Computed values

At the transition-state theory on HSE06-D3(BJ)//r2SCAN+rVV10 with a CCSD(T) cluster correction level, the reaction H* + H* → H2(g) (recombinative desorption) at the two atoms of one dimer (Si-H and Si-H) on H-covered Si(001)-2×1, strained by +3.0% in its plane (2.51 nm² cell) (remark: r2SCAN+rVV10 missed its lab check on barriers) shows a log k (base 10, s⁻¹), 400 °C of -7.5, a log k (base 10, s⁻¹), 600 °C of -2.7, a log k (base 10, s⁻¹), 800 °C of 0.4 and a log k (base 10, s⁻¹), 1000 °C of 2.4.